First-principles data

Bi3PdO7 (bismuth palladium oxide) (space group C2221) by DFT-r2SCAN => number of 2p electrons per oxygen atom in filled states 4.9, O 2p-band center vs. E_F (occupied states) -3.48 eV
BaSbTeO6 (space group P312) by DFT-r2SCAN => number of 5s electrons per tellurium atom in filled states 1.3, Te 5s-band center vs. E_F (occupied states) -10.30 eV, number of 5p electrons per tellurium atom in filled states 1.5, Te 5p-band center vs. E_F (occupied states) -7.32 eV, number of 2p electrons per oxygen atom in filled states 4.9, O 2p-band center vs. E_F (occupied states) -4.69 eV
Ag6Zn4Al intermetallic (space group Cmcm) by DFT-r2SCAN => number of 4d electrons per silver atom in filled states 9.8, Ag 4d-band center vs. E_F (occupied states) -5.45 eV, number of 3d electrons per zinc atom in filled states 10, Zn 3d-band center vs. E_F (occupied states) -7.86 eV, number of 3p electrons per aluminum atom in filled states 2.8, Al 3p-band center vs. E_F (occupied states) -3.42 eV
NaLiPaI6 (sodium lithium protactinium iodide) (space group P-31c) by r²SCAN+rVV10 => number of 6d electrons per protactinium atom in filled states 2.4, number of 5f electrons per protactinium atom in filled states 1.8, normalized first moment of the occupied Pa 5f projected density of states about the VBM -0.90 eV, number of 5p electrons per iodine atom in filled states 5.3, normalized first moment of the occupied I 5p projected density of states about the VBM -2.62 eV
NaFeO2 (space group Pna21) by r²SCAN+U => number of 3d electrons per iron atom in filled states 5.7, normalized first moment of the occupied Fe 3d projected density of states about the VBM -4.59 eV, number of 2p electrons per oxygen atom in filled states 5.2, normalized first moment of the occupied O 2p projected density of states about the VBM -2.05 eV
CH8N3O3P (space group P21) by r²SCAN+rVV10 => number of 2p electrons per oxygen atom in filled states 5.0, normalized first moment of the occupied O 2p projected density of states about the VBM -2.64 eV, number of 2p electrons per nitrogen atom in filled states 4.2, normalized first moment of the occupied N 2p projected density of states about the VBM -4.60 eV
Sc2AgZn16 intermetallic (space group R3m) by DFT-r2SCAN => number of 3d electrons per scandium atom in filled states 2.3, Sc 3d-band center vs. E_F (occupied states) -1.56 eV, number of 4d electrons per silver atom in filled states 9.8, Ag 4d-band center vs. E_F (occupied states) -5.40 eV, number of 3d electrons per zinc atom in filled states 10, Zn 3d-band center vs. E_F (occupied states) -7.85 eV
Pm2O3 (space group Ia-3) by DFT-r2SCAN => number of 5d electrons per promethium atom in filled states 1.2, normalized first moment of the occupied Pm 5d projected density of states about the VBM -1.74 eV, number of 2p electrons per oxygen atom in filled states 4.9, normalized first moment of the occupied O 2p projected density of states about the VBM -1.18 eV
Na5Mo2F13 (sodium molybdenum fluoride) (space group C2/m) by r²SCAN+U => number of 4d electrons per molybdenum atom in filled states 3.4, normalized first moment of the occupied Mo 4d projected density of states about the VBM -3.63 eV, number of 2p electrons per fluorine atom in filled states 5.6, normalized first moment of the occupied F 2p projected density of states about the VBM -3.81 eV
ThPa2O6 (thorium protactinium oxide) (space group P-3m1) by DFT-r2SCAN => number of 5f electrons per protactinium atom in filled states 1.7, Pa 5f-band center vs. E_F (occupied states) -3.01 eV, number of 2p electrons per oxygen atom in filled states 4.6, O 2p-band center vs. E_F (occupied states) -6.13 eV
AuAsO2 (space group C2) by r²SCAN+rVV10 => number of 2p electrons per oxygen atom in filled states 4.8, normalized first moment of the occupied O 2p projected density of states about the VBM -4.49 eV
SrZrGeO5 (space group C2/c) by DFT-r2SCAN => number of 4d electrons per zirconium atom in filled states 1.7, normalized first moment of the occupied Zr 4d projected density of states about the VBM -2.71 eV, number of 4s electrons per germanium atom in filled states 0.5, normalized first moment of the occupied Ge 4s projected density of states about the VBM -6.64 eV, number of 4p electrons per germanium atom in filled states 1.0, normalized first moment of the occupied Ge 4p projected density of states about the VBM -3.78 eV